Compound & Symmetry & Functional & Result \\
\hline
orthorhombic C$_8$H$_4$IMnO$_3$ & P2$_1$2$_1$2$_1$, #19 & r2SCAN+rVV10 & volume 13.2 Å³/atom \\
tetragonal O$_5$SiSr$_3$ & P4/ncc, #130 & DFT (r2SCAN) & mean Bader atomic volume of strontium 16.5 Å3; mean Bader atomic volume of silicon 2.8 Å3; mean Bader atomic volume of oxygen 15.7 Å3 \\
triclinic C$_{14}$H$_{20}$O$_3$ & P-1, #2 & r2SCAN+rVV10 & electron effective mass at 3° from the a axis 7.3 m_e \\
tetragonal Cs$_2$LiNaTe$_2$ & P-4m2, #115 & r2SCAN+rVV10 & convex hull distance ΔE$_{hull}$ 16 meV per atom; E$_{coh}$ 2.79 eV atom⁻¹; crystallographic density D$_x$ 4.09 g/cm3; formation energy per atom including spin-orbit coupling -1.235 eV atom⁻¹ \\
orthorhombic IrNi$_5$Ti$_2$ & Pbam, #55 & DFT (r2SCAN) & unscreened plasma frequency 2.83 eV; Fermi velocity v$_F$ (rms) 2.66 ×10⁵ m/s; bulk resistivity × electron mean free path 20.4 ×10⁻¹⁶ Ω m²; lowest plasma frequency ω$_p$ 2.54 eV; plasma frequency along the direction where it is highest 3.10 eV; ρλ along the most favorable axis 16.8 ×10⁻¹⁶ Ω m² \\
Ta3Cr2Ru & P4/mmm & DFT (r2SCAN) & calculated band gap E$_g$ 0.00 eV \\
monoclinic Ba$_2$In$_3$Ir$_2$Sn & Cm, #8 & DFT (r2SCAN) & ρλ product along the least favorable axis 35.5 ×10⁻¹⁶ Ω m² \\
cubic Al$_{16}$Ir$_7$Ti$_6$ & Fm-3m, #225 & DFT (r2SCAN) & reflectance at 450 nm 48 %; reflectance at 550 nm 61 %; reflectance at 633 nm 59 %; reflectance at 650 nm 59 % \\